Simulation summary

With HSE06+D3, we obtain for barium cadmium zinc arsenide (BaCdZnAs2) (Pnma) a formation energy per atom of -0.79 eV/atom.
With GGA-PBEsol, we obtain for intermetallic Sc3FeCo8Al4 (I4/mmm) a calculated band-gap energy of 0.00 eV.
With r²SCAN, we obtain for MgPaCAs (P4/nmm) a shear elastic modulus of 41 GPa and a modulus of elasticity of 105 GPa.
With r²SCAN, we obtain for the (100) facet of PtSiP (P21/c) a WF of 5.31 eV.